Computed values

crystal, space group, theory, remark, result
tetragonal AgCu2In3, P-4m2, r²SCAN, -, calculated band gap 0.00 eV
Li8TiP4, P42mc, r²SCAN, -, shear modulus 36 GPa; Young's modulus 86 GPa
Mg3NiFe2O4(BO3)2, Pbam, r²SCAN+U, the magnetic order is undecided, net moment 0.11 μB per atom
VOF, Pmn21, r²SCAN+U, -, largest atomic moment 1.54 μB; magnetisation 0.71 T; lead of parallel spins over the best other order 22 meV per magnetic atom